First-principles data

r2SCAN+U run on BaSrMn2O6 in Fm-3m finished: bulk modulus = 179 GPa
r²SCAN run on LaIrIn2 in Cmcm finished: bulk modulus = 90 GPa
r²SCAN run on CaCo2P2 in I4/mmm finished: bulk modulus = 100 GPa
r²SCAN run on ordered Ba0.5Sr0.5OsO3 in P4/mmm finished: bulk modulus = 199 GPa
r²SCAN run on Th3CoIr2Ga3 in P-62m, no spin finished: bulk modulus = 133 GPa
PBE run on LaYNiZn3 in Cm finished: bulk modulus = 64 GPa
r²SCAN run on Mo4CrGeB2 in I4/mcm, nonmagnetic calculation finished: bulk modulus = 272 GPa
r²SCAN run on LiBiCl4 in I41/a finished: bulk modulus = 40 GPa
r2SCAN+rVV10 run on Mn2PdTe3 in P-6m2 finished: bulk modulus = 68 GPa
r2SCAN+rVV10 run on Tl2MgSnTe4 in I-42m finished: bulk modulus = 26 GPa
r²SCAN run on Sc2InAl in Fm-3m finished: bulk modulus = 77 GPa
r²SCAN run on LaPtBe4 in P-6m2 finished: bulk modulus = 104 GPa
r²SCAN run on BaPd2As2 in I4/mmm finished: bulk modulus = 82 GPa
r²SCAN run on SrCaRu4As4 in C2/m finished: bulk modulus = 82 GPa
r²SCAN run on LuV2B6 in P6/mmm finished: bulk modulus = 250 GPa
r²SCAN run on GdZrF7 in P21 finished: bulk modulus = 50 GPa
r²SCAN run on Rh2B in Pnnm finished: bulk modulus = 254 GPa
r²SCAN run on NaAl(CO3)2 in R3 finished: bulk modulus = 68 GPa
r²SCAN run on MgCuZn in Imma finished: bulk modulus = 93 GPa [experiment: MgCuZn (phase not stated): bulk modulus 58 GPa]
r2SCAN+rVV10 run on antifluorite Rb2Te in Fm-3m finished: bulk modulus = 13 GPa
PBE run on Eu2OsIr3Si4 in P-4m2 finished: bulk modulus = 136 GPa
r2SCAN+rVV10 run on RbPO3 in P21/c finished: bulk modulus = 33 GPa
r2SCAN+rVV10 run on CsBa4Au3Sb2 in R3m finished: bulk modulus = 31 GPa
r²SCAN run on BaB2O4 in C2 finished: bulk modulus = 65 GPa [experiment: BaB2O4 (phase not stated): bulk modulus 60.6 GPa]
PBE run on GdPt7 in Fm-3m finished: bulk modulus = 201 GPa
r²SCAN run on YbMgS2 in P4/mmm finished: bulk modulus = 70 GPa
r²SCAN run on ThCr2Si2-type BaRh2As2 in I4/mmm finished: bulk modulus = 82 GPa
PBE run on BaMgPd in Pnma finished: bulk modulus = 31 GPa
PBE run on Ta in Im-3m finished: bulk modulus = 196 GPa [experiment: bulk modulus 197 GPa (polycrystal, 293 K)]
r²SCAN run on SrVMnB6 in Imm2, nonmagnetic calculation finished: bulk modulus = 210 GPa
r²SCAN run on Li3AlN2 in Ibam finished: bulk modulus = 95 GPa
r2SCAN+rVV10 run on VO(OH) in P212121 finished: bulk modulus = 168 GPa